DFT results

tetragonal Zr2Al [I4/mcm], neutral C_i, 24 atoms per supercell
functional: PBE
mean density of states in a window of roughly ±0.4 eV centred on E_F: 0.982 states/eV per atom

monoclinic GeSi4C4Sn [Cm], neutral V_C (site 1 of 4), 30 atoms per supercell
functional: PBE
mean density of states in a window of roughly ±0.4 eV centred on E_F: 0.185 states/eV per atom